First-principles data

Si–H bond breaking in the silicon cluster model SiH2(SiH3)–H by neutral HF and the H3O⁺ cation in aqueous solution, explicit solvation by 3 extra waters, 1 molar etchant in preassociated form, direct channel, not via an adduct / ωB97M-V/SMD//B3LYP-D4 (remark: this method missed its lab check) / effective activation Gibbs energy at 25 °C (maximum rise above the lowest preceding minimum, reactants included): 99.1 kJ mol⁻¹ / log10 of the Eyring rate constant per bond (s⁻¹) at 25 °C and 1 M preassociated etchant: -4.6
α-cristobalite SiO2(101) surface with 4.9 single silanol groups per nm², band of the symmetric Si-O stretch of O bonded to two Si (mixed with the Si-C stretch of CH2 bonded to C and Si; skeletal bend at Si bonded to C and three O; one mode per cell) at the reacting site after the step O-H* + Si(nPr)(OMe)3 → O-Si(nPr)(OMe)2* + MeOH, A_cell = 1.6 nm² / r2SCAN+rVV10 (remark: not checked against measurements; the product may have lower forms; less sure, as it couples to atoms that were held) / infrared band strength per cell for out-of-plane polarisation: 2.6 km/mol
(100)-oriented molybdenum with 20.2 × 10¹⁴ fluorine atoms/cm² added to its bare surface, recoil ejection of F from the surface, outermost F coordinated to 1 Mo of the surface, kicked straight out along the normal, lateral cell area 0.79 nm², 0 K / r2SCAN molecular dynamics (remark: this method missed its lab check on differences between elements' cohesive energies; not converged with the k-mesh; from the kinematics of one elastic head-on hit from behind, so not a sputtering threshold) / min. He ion impact energy for threshold recoil: 10.1 eV / min. Ne ion impact energy for threshold recoil: 5.81 eV / min. Ar ion impact energy for threshold recoil: 6.65 eV / min. Kr ion impact energy for threshold recoil: 9.64 eV / min. Xe ion impact energy for threshold recoil: 13.1 eV / lowest primary electron energy able to impart the threshold recoil: 48.0 keV
clean Cu(111) surface, C atom (in C5H5Co; bonded to H, 2 C and Co; one of 5 alike) of the adsorbed product of the step Co(C5H5)(CO)* → Co(C5H5)* + CO* (earlier: CoCp(CO)2 dissociates at its bond to CO), surface coverage 1.14 nm⁻² / r2SCAN ΔSCF on r2SCAN+rVV10 geometries (remark: not checked against measurements; may be in another magnetic state; the product may have lower forms) / core-level C 1s binding-energy shift (relative to C bonded to H, 2 C and Co in gaseous CoCp(CO)2, after adding the adsorbate-free surface's work function): -2.07 eV / initial-state part of the C 1s shift (relative to C bonded to H, 2 C and Co in gaseous CoCp(CO)2, after adding the adsorbate-free surface's work function): 0.31 eV / final-state (screening) part of the C 1s shift (relative to C bonded to H, 2 C and Co in gaseous CoCp(CO)2, after adding the adsorbate-free surface's work function): -2.38 eV
amorphous oxide with a metal composition of In:Ga:Zn = 1:4:1, Ga atom (bonded to 5 O at 1.88 to 2.00 Å), undefected host, quenched structure no. 8 / LAK on r2SCAN geometries (remark: such values missed their lab check; a learned potential made the glass) / ⁷¹Ga QCC (C_Q): 9.9 MHz
amorphous form of Ga2O3, Ga atom (with a share of the trapped electrons; neighbours O at 1.87, 1.90 and 1.97 Å; nearest metal Ga at 2.49 Å; 1.63 Å from the defect) at an O vacancy (charge 0; the missing O was bonded to 2 Ga; nearest metals Ga at 1.4 Å, Ga at 1.6 Å, Ga at 2.7 Å, Ga at 3.6 Å and Ga at 3.6 Å) / DFT (r2SCAN) (remark: not checked against measurements; a learned potential made the glass; with the core hole its sign may differ) / ΔEB(Ga 1s, initial state) with respect to the pristine-film Ga average: 0.06 eV / defect-induced initial-state shift in the Ga 1s binding energy of the same atom: 0.27 eV
o-hafnium(IV) oxide (space group Pca2_1), Ta at the Hf position next to Sc at the Hf position (TaHf–ScHf), most stable geometry for each charge state / hybrid DFT (HSE06) (remark: its two charges lie on unlike sites or axes; not checked against measurements) / trap level Et − Ev (-/0): 4.83 eV / ∂(ε(0/-1) − E_VBM)/∂P: 16 meV/GPa / pressure dependence of the (0/-1) level depth below EC, d(EC − ET)/dP: -7 meV/GPa
decomposition of CH2CHCH2* to CH2CHCH* + H* over Al/Rh-terminated RhAl(110) in the presence of coadsorbed AlCl (5.9 nm⁻²), lateral cell area: 1.01 nm² / RPBE//rev-vdW-DF2 (remark: a lower path, on which other bonds change too, may exist; only an estimate, as no saddle converged) / change in apparent activation energy relative to the clean surface, both measured from the gas phase: 1.59 eV
(0001)-oriented β-Si3N4 with surface concentrations of 6.0 × 10¹⁴ NH2/cm² and 6.0 × 10¹⁴ NH/cm², surface N atom (bonded to 2 H and 2 Si; donating 2 H bonds to N; 1.4 Å below the adsorbate-free surface's top heavy atom) beside the adsorbed product of the step N-WCl4* + N2H4 → N-WCl3(NHNH2)* + HCl (earlier: WCl5 binds at N-H and loses Cl as HCl), surface coverage 0.67 nm⁻² / r2SCAN+rVV10 (remark: the product may have lower forms) / bonded N–H distance: 1.05 Å / smallest bond length d(N–Si): 1.81 Å / longest N–Si bond length: 1.82 Å / minimum d(H···A) for hydrogen bonds donated to N: 1.76 Å
CH2N(ads) → HCN(ads) + H(ads) on CoSi2(110) with mixed Co/Si termination / rev-vdW-DF2 / r(C···H) of the scissile bond in the transition structure: 1.62 Å / abs(ν_imag) at the TS, rigid slab: 702 cm-1 / net Bader charge on the adsorbate in the activated complex: -1.03 e / zero-point vibrational energy correction to the forward reaction barrier: -0.16 eV
4H-SiC (space group P63mc), Ga on Si's site next to Mg on Si's site, 4H polytype, charge 0, Cs symmetry / RPBE at r2SCAN's lattice / average distance between the defect Mg atom and 4 neighboring C atoms: 2.107 Å
hydroxylated (0001) slab of hexagonal La2O3 (OH coverage: 10.0 nm⁻²), F atom (in F5W; bonded to W; F-W 1.90 Å; one of 2 alike) of the adsorbed product of the step O-H* + WF6 → O-WF5* + HF, surface coverage 0.83 nm⁻² / r2SCAN ΔSCF on r2SCAN+rVV10 geometries (remark: not checked against measurements; one of several forms of this termination; the surface is metastable, as it has a lower form; the product may have lower forms) / F 1s BE shift, initial-state part (reference: F bonded to W in gas-phase WF6): -4.44 eV
HfSiO4 (space group I41/amd), Al on Si's site next to N on O's site, charge +3, spin 1/2, about C1 symmetry, nucleus: Al with 4 O at 1.70 to 1.81 Å, part of the defect, 2.91 Å from the atom with the most spin / PBEsol on HSE06 geometries / ²⁷Al CQ: -13.3 MHz / Voronoi spin population of the atom: 0.001 electrons
amorphous ternary oxide containing indium and zinc in a mole ratio of 1 to 2, O atom (bonded to 4 In; 3.76 Å from the defect) at an O vacancy holding two H (charge +2; as one H on metal and a hydroxyl; the missing O was bonded to 1 In and 3 Zn; nearest metals Zn at 1.7 Å, In at 1.9 Å, Zn at 2.2 Å, Zn at 2.7 Å and In at 3.3 Å) / DFT (r2SCAN) (remark: not checked against measurements; a learned potential made the glass; without the cell's charged background, about 0.2 eV higher per unit of positive charge; with the core hole its sign may differ) / ΔEB(O 1s, initial state) with respect to the pristine-film O average: 0.07 eV / defect-induced initial-state shift in the O 1s binding energy of the same atom: 0.12 eV
SnSe2-supported SnSSe layer (S-Sn-Se bottom to top) in the registry halfway between AbC AbC and AbC BcA, stacking written from the bottom layer up, anion sites capitalized, lattice mismatch fully accommodated by strain / DFT (LDA) (remark: not checked against measurements) / bilayer energy minus that of the AbC AbC stacking sequence: 43.62 meV per unit cell / interlayer separation measured between the facing planes of atoms: 2.940 Å / electrostatic potential step Δφ across the slab (vacuum above minus below): 194.0 mV
SiH2I2(a) → SiHI2(a) + H(a) on Si-terminated TaSi2(10-12) predosed to a coverage of 6.5 I atoms/nm², lateral cell area: 1.53 nm² / rev-vdW-DF2 (remark: this method missed its lab check on clean surfaces' barriers; the barrier may be far too high, as the path may not begin at the reactant's lowest pose; the surface itself rearranges; the search may have missed a lower arrangement of the layer; a lower path, on which other bonds change too, may exist; it binds differently on the clean surface; the clean surface's value is doubtful) / change in apparent activation energy relative to the clean surface, both measured from the gas phase: 2.91 eV
orthorhombic (Pca2_1) ZrO2(001) ferroelectric capacitor with Mo(110) electrodes at zero bias, 8 cation planes thick, bcc Mo strained to fit the film, abrupt single-domain model, polarization counted from cubic fluorite, with 1/2 O removed and 1/2 N added for each outermost cation at its top interface, polarized toward the top interface, at the interface that the polarization points toward / r2SCAN+rVV10 (remark: not checked against measurements; the film reconstructed here) / number of contacts from film N to electrode Mo, normalized by interface area: 11.3 per nm² / smallest interatomic separation between film-side N and electrode-side Mo: 2.07 Å / ⟨d⟩ of N(film)–Mo(electrode) contacts: 2.17 Å / number of contacts from film O to electrode Mo, normalized by interface area: 7.5 per nm² / smallest interatomic separation between film-side O and electrode-side Mo: 2.14 Å / ⟨d⟩ of O(film)–Mo(electrode) contacts: 2.18 Å
clean Ta(110) surface, etch step CF4(g) → CF (on 3 Ta) + 3 F (each on 3 Ta) (CF4 breaking its C-F bond), A = 1.23 nm² per surface cell / r2SCAN+rVV10 / net Bader charge on the reacting Ta atom at the saddle point: 0.06 e / net Bader charge on the reacting C atom at the saddle point: 2.38 e / net Bader charge on the reacting F atom at the saddle point: -0.70 e
the gas-phase reaction Ru(CO)4(CNMe) → Ru(CO)4 + CNMe, CNMe: methyl isocyanide / a collision-limit estimate on r2SCAN-D4//PBE0-D3(BJ) (remark: not checked against measurements) / maximum possible log10 k∞ at 200 °C, k∞ in s⁻¹: -0.1 / maximum possible log10 k∞ at 300 °C, k∞ in s⁻¹: 3.1 / maximum possible log10 k∞ at 400 °C, k∞ in s⁻¹: 5.4
dissociation step SiC(CH3)(NCH3)2(ad) → MeC(NMe)2(ad) + Si(ad) on Ni(111), Me-amd: N,N'-dimethylacetamidinate / rev-vdW-DF2 (remark: the saddle has no imaginary mode on a rigid slab) / r(C···Si) of the scissile bond in the transition structure: 2.29 Å / net Bader charge on the adsorbate in the activated complex: -0.19 e / zero-point vibrational energy correction to the forward reaction barrier: -0.02 eV
the reaction Al(CH3)3Cl* + Rh(PF3)2* → Rh(CH3)(PF3)2* + Al(CH3)2Cl* on Rh(100) / rev-vdW-DF2 (remark: this method missed its lab check; a ligand is bound by another atom than usual; only an estimate, as no saddle converged) / activation barrier from reactants adsorbed at infinite separation: 0.60 eV
TiSi (titanium monosilicide) (space group Pnma), vacancy-assisted In migration, Si-site substitution plus Si vacancy, b < c < a cell convention, element-rich limits at the elemental phases or spontaneous vacancy onset, ignoring other compounds / RPBE on r2SCAN geometries (remark: the same calculation in r2SCAN missed its lab check; diffusion in real samples may be far faster) / activation energy for diffusion including vacancy formation in the titanium-rich limit: 3.85 eV / activation energy for diffusion including vacancy formation in the silicon-rich limit: 5.33 eV
transition state of the gas-phase protolysis Ru(acac)3 + HCl → Ru(acac)2Cl + Hacac, doublet path; Hacac: acetylacetone (enol), acac: acetylacetonate / ωB97X-D3(BJ) / absolute frequency of the imaginary mode: 152 cm-1 / overall charge on the first reactant's atoms by Hirshfeld (stockholder) partitioning: 0.30 e / Nα − Nβ on the first reactant fragment: 0.97
carbon on the oxygen site with added hydrogen near the interface of a-Al2O3 on a-InGaZn4O7, 1.9 angstroms inside the InGaZn4O7 (amorphous) from interface 1 / HISS (remark: one site in one model; includes a wider rearrangement of the stack; the passivant doesn't stay bonded at the defect; its depth differs with its charge; not checked against measurements) / binding energy Eb referenced to an isolated H atom, positive for a bound state, with the defect charge unchanged at +2: 2.25 eV
HfN (space group Fm-3m), Cl trapped at a vacancy of Hf, Cl next to 6 N and 4 Hf, including the vacancy's formation, Cl taken from HCl with release of H2, removed Hf referred to the pure element / r2SCAN+rVV10 on rescaled r2SCAN geometries (remark: not checked against measurements) / E_sol (no ZPE): 5.74 eV / solution energy including r2SCAN zero-point energy: 5.75 eV
Mg-doped monoclinic HfO2 (P21/c) with 3.12% of cation sites doped, charge-compensating O vacancies on 1.56% of O sites and uncompensated O vacancies on a further 1.56%, 0 GPa, Hf31MgO62 quasirandom supercell, single configuration / r2SCAN+rVV10 / mean net Bader charge of Mg: 1.77 e / mean net Bader charge of Hf: 2.68 e / mean net Bader charge of O: -1.37 e
amorphous ternary oxide containing gallium and zinc in a mole ratio of 5 to 1, O atom (bonded to 3 Ga at 1.80 to 2.13 Å), undefected host, quenched structure no. 8 / LAK on r2SCAN geometries (remark: such values missed their lab check; a learned potential made the glass) / ¹⁷O quadrupolar coupling constant C_Q: 5.00 MHz
amorphous oxide with a metal composition of In:Ga:Zn = 5:1:3, O atom (of a hydroxyl; neighbours Ga at 1.87 Å (which has 4 O), In at 2.18 Å (5 O); H at 0.990 Å; 0.99 Å from the defect) at interstitial H (charge +1; as a hydroxyl; nearest metals In at 2.5 Å, Ga at 2.5 Å, Zn at 2.9 Å, In at 2.9 Å and In at 3.1 Å) / LAK with a full core hole on r2SCAN geometries (remark: such values missed their lab check; a learned potential made the glass; includes a lasting rearrangement of the glass) / O K-edge absorption onset shift relative to the same atom without the defect: 2.03 eV / O K-edge XANES centroid shift (same atom, with defect minus without): 1.33 eV
MoC (molybdenum monocarbide) (space group P-6m2), In interstitial migration / DFT (r2SCAN) (remark: not checked against measurements) / migration energy in the (001) plane: 2.10 eV / upper bound on the 3D migration barrier: 3.71 eV / solution energy at the highest saddle point, relative to bulk In: 14.26 eV / E_int − E_min, with E_int for the true interstitial and E_min for the lowest-energy form, on a host site: 1.86 eV / activation energy for migration as a true interstitial, with no stop on a host atom's site: 3.25 eV
c-boron nitride, C interstitial defect (C(i)), q = +1, 1 unpaired spin / HSE06 (partly with r2SCAN force constants) + T-matrix (remark: not checked against measurements; the defect's scattering is probably a little low; a charged defect's resonance can depend on the cell's size; leaves out scattering by the defect's spin or reorientation; from a small supercell, whose images affect the defect strongly) / first (lowest) phonon-scattering resonance frequency, from phase shifts, whether sharp or broad: 11 THz
encounter complex for gas-phase conversion of AlH2(C2H5) and BH3 into AlH3 and BH2CH2CH3 by ligand exchange, spin multiplicity 1 / ωB97X-D3(BJ) / B-C bond distance (bond that forms during the reaction): 3.52 Å / MBO of the B–C bond that forms in the reaction: 0.00
Si(100)-(2×1), with one H on each dimer atom, etch step Cl(g) → Cl (on its neighbour Si), with the surface's Si-Si parted (the first reaction of Cl• near the Si-Si back bond of (*Si)2(*SiH)SiCl), 1.18 nm² cell / r2SCAN+rVV10 (remark: not checked against measurements; the path was followed in a higher electronic state; without the halogen atom's spin-orbit coupling) / reaction energy from the separated reactants to the product: -1.74 eV